{"compound": "CaH2O2", "system": "sheet", "method": "MACE-MPA-0 (machine-learned potential)", "softest optical mode frequency at q = 0 (negative if unstable) [cm-1]": 250.5}